{"formula": "reaction Ir(EtCp)(chd)* → Ir(cyclo[CH2CHCHCHCHCH])(EtCp)* + H* on Ir(111) precovered with 5.0 O per nm²", "case": "1.61 nm² cell, chd: 1,3-cyclohexadiene", "xc": "harmonic transition-state theory on rev-vdW-DF2", "remark": "this method missed its lab check on clean surfaces' barriers; any barrier to entering the layer is left out; may be too fast, as any rise to the separated fragments isn't counted", "log10 of the reaction probability per collision from the gas (300 °C, if the layer doesn't block it)": 0.0}
{"formula": "reaction RuCp2* → Ru(cyclo[CCHCHCHCH])(Cp)* + H* on Ru(0001) precovered with 3.8 NH per nm²", "case": "slab cell with a surface area of 1.59 nm²", "xc": "harmonic transition-state theory on rev-vdW-DF2", "remark": "this method missed its lab check on clean surfaces' barriers; any barrier to entering the layer is left out; may be too fast, as any rise to the separated fragments isn't counted", "log10 of the reaction probability per collision from the gas (300 °C, if the layer doesn't block it)": -0.2}
{"formula": "MoOCl3* → MoCl3* + O* on Mo(110) precovered with 10.7 CO/nm²", "case": "slab cell with a surface area of 1.12 nm²", "xc": "harmonic transition-state theory on RPBE//rev-vdW-DF2", "remark": "the saddle has no imaginary mode on a rigid slab; an earlier saddle may be higher; may be too fast, as any rise to the separated fragments isn't counted", "log10 of the reaction probability per collision from the gas (300 °C, if the layer doesn't block it)": -34.4}
{"formula": "HCOOH* → CHOH* + O* on EtCp-precovered Rh(111) (1.9 EtCp/nm²)", "case": "slab cell with a surface area of 1.57 nm²", "xc": "harmonic transition-state theory on RPBE//rev-vdW-DF2", "remark": "any barrier to entering the layer is left out", "log10 of the reaction probability per collision from the gas (300 °C, if the layer doesn't block it)": -13.2}